Calculated properties

DFT-PBEsol gives an atomically thin sheet of TiSSe (+3% uniaxial strain in its plane, at right angles to a shortest lattice vector, other dimensions held) a mean distance to the nearest neighbour of 2.443 Å, a height between the outermost atoms of 2.924 Å, a shortest distance from Se to its first shell of neighbours of 2.553 Å and a longest distance from Se to its first shell of neighbours of 2.579 Å.
DFT-PBEsol gives monoclinic Ni4Ti4GeSi3 (space group No. 6) (+4.5% shear strain between [010] and [001]) a mean distance to the nearest neighbour of 2.362 Å, a shortest distance from Ni to its first shell of neighbours of 2.247 Å and a longest distance from Ni to its first shell of neighbours of 2.973 Å.
DFT-PBE predicts that a sheet of BAs has a mean distance to the nearest neighbour of 1.953 Å, a height between the outermost atoms of 0.000 Å, a lattice constant a of 3.383 Å and a mean distance from the As site to its 3 nearest neighbours of 1.953 Å.
DFT-PBEsol predicts that tetragonal In2CaSiGe (space group No. 107) (on the lattice of EuIn2SiGe) has a mean distance to the nearest neighbour of 2.751 Å and a mean distance from the Ca site to its 8 nearest neighbours of 3.283 Å.
DFT-PBEsol gives Gadox (Gd2O2S) (on the lattice of Nd2O2S) a mean distance to the nearest neighbour of 2.437 Å and a mean distance from the Gd site to its 4 nearest neighbours of 2.319 Å.
DFT-PBE predicts that a sheet of Pb3Ge5S3Se5 has a mean distance to the nearest neighbour of 2.580 Å, a height between the outermost atoms of 8.759 Å, a lattice constant a of 3.997 Å, a lattice constant b of 9.036 Å and a mean distance from the Pb site to its 3 nearest neighbours of 2.839 Å.
DFT-PBEsol predicts that monoclinic NiPdPt2Si4 (space group No. 6) (+2.4% shear strain between [100] and [010]) has a mean distance to the nearest neighbour of 2.366 Å, a shortest distance from Pt to its first shell of neighbours of 2.348 Å and a longest distance from Pt to its first shell of neighbours of 2.867 Å.
DFT-PBEsol gives HfSiC2 (space group P63mc) (on the lattice of VSiC2) a mean distance to the nearest neighbour of 1.847 Å and a mean distance from the Hf site to its 4 nearest neighbours of 2.017 Å.